r2SCAN meta-GGA predicts that rhombohedral BaRhIrCu (No. 160) has a mean interband ε2 from 800 to 2500 nm of 17.
r2SCAN+rVV10 predicts that La4CSeS2 (P2/m) has a mean interband ε2 from 800 to 2500 nm of 9.0.
r2SCAN meta-GGA predicts that Sc2RhGa2 (P4/mbm) has a mean interband ε2 from 800 to 2500 nm of 32.
r2SCAN meta-GGA predicts that monoclinic Ti2TaPd8 (No. 12) has a mean interband ε2 from 800 to 2500 nm of 37.